DFT results

Calculations on Rb2ThAu2Se4 (space group C2/m) with WC yield a calculated Eg (direct) of 0.809 eV. Calculations on the lutetium lead iodide Lu₂PbI₂ (space group R3̄m, No. 166) with HSE06+D3(BJ) yield a calculated Eg (direct) of 1.054 eV. With r2SCAN+SOC, we obtain for the lanthanum gold sulfide LaAuS₂ (space group Pnnm, No. 58) a calculated Eg (direct) of 1.691 eV. With HSE03+SOC, we obtain for LiSr2CuO4 (space group P4/mmm) (on the lattice of LiSr2AgO4) a calculated Eg (direct) of 2.028 eV. Calculations on Li₂BeSiTe₄ (space group I4̄, No. 82) (P = 2 GPa) with PBEsol+D3(BJ) yield a calculated Eg (direct) of 1.434 eV. With DFT-PBEsol, we obtain for ScAl3N4 (space group R3m) a calculated Eg (direct) of 3.185 eV. With AM05, we obtain for Cs₂SnBrCl₃I₂ (space group Fmm2, No. 42) ((100) plane strained biaxially by +3%, remaining dimensions unchanged) a calculated Eg (direct) of 1.244 eV. With DFT (r2SCAN), we obtain for In5P4Sb (space group Imm2) (-1.2% biaxial strain in the (100) plane) a calculated Eg (direct) of 0.489 eV. Calculations on YHCl₂ (space group P6₃/mmc, No. 194) with HSE06+D3(BJ) yield a calculated Eg (direct) of 5.335 eV. Calculations on CaC2-type barium peroxide (-3% biaxial strain parallel to (110)) with HSEsol yield a calculated Eg (direct) of 3.562 eV. With evGW0@PBEsol, we obtain for CsRbAuBi intermetallic (space group Ama2, No. 40) a calculated Eg (direct) of 1.540 eV. Calculations on Al₄S₄BrClI₂ (space group P1, No. 1) with HSE06+D3(BJ) yield a calculated Eg (direct) of 2.803 eV, a polycrystalline shear modulus in the Voigt-Reuss-Hill approximation of 10.08 GPa, an E_VRH of 25.12 GPa and a Poisson's ratio νH in the Hill approximation of 0.245.